Simulation summary

1. Hf2N3Ti2 (space group #160): DFT (LDA) V/N 12 Å^3/atom
2. Fe2SbTe (space group #187): DFT (r2SCAN) total magnetic moment per atom 0.9 μB/atom
3. vacancy-ordered double perovskite Cs2I6Pd, ε_[110] = +2%, uniaxial: hybrid DFT (HSE06) computed VBM–CBM gap 0.4 eV
4. Al3AsP2 (space group #156): MACE-MPA-0+D3(BJ) (machine-learned potential) min. optical phonon freq. at Γ (imag. as negative) 80.06 cm⁻¹
5. Fe2NiPt (space group #25): PET-OMat-S (machine-learned potential) heat of formation -0.1 eV/atom
6. Ge3Hf3N8 (space group #9): DFT (r2SCAN) computed VBM–CBM gap 2.9 eV
7. Bi2Sb2SeTe5 (space group Pm): DFT-PBE lattice parameter a 7.528 Å, b 4.346 Å, unit-cell parameter c 10.90 Å, volumetric mass density 6.589 g/cc, avg. NN distance r_NN 3.022 Å, conventional unit cell angle β 103.1 deg
8. AuBi2Tl (space group #123): DFT (LDA) (remark: doubtful) average band velocity magnitude at E_F 7.522 10⁵ m/s
9. EuH2 (space group #225): HSEsol total magnetic moment per atom 2.3 μB/atom
10. B3N6Sc2Y (space group #5): DFT (LDA) (remark: doubtful: it includes the strain energy of another functional's geometry) heat of formation -1.3 eV/atom
11. Al2NiTi (space group #225): DFT (r2SCAN) (remark: doubtful; without LO-TO splitting) highest-frequency Γ mode without LO–TO splitting 359 cm⁻¹
12. BrClK2 (space group #166), +1% biaxial (0001) strain at constant perpendicular cell length: AM05 hole effective mass (harmonic mean over directions) 1.865 m0, strain energy per atom 0.723 meV/atom, average of the two in-plane principal stresses (tension taken as positive) 0.326 GPa
13. Rb4Au6S5 (space group P31m): PW91 (remark: doubtful) hole effective mass (harmonic mean over directions) 2.463 m0
14. GeIn2S2Te2 (space group #44): SevenNet-l3i5 (machine-learned potential) min. optical phonon freq. at Γ (imag. as negative) -92.54 cm⁻¹
15. Nb3Al3C5 (space group P63/mmc): DFT-PBE density of states N(E) averaged over approximately E_F ± 0.4 eV 0.302 states/eV per atom
16. α-quartz O2Si (space group #154), under 3 GPa pressure: DFT-PBE (remark: doubtful) hole effective mass (harmonic mean over directions) 3.204 m0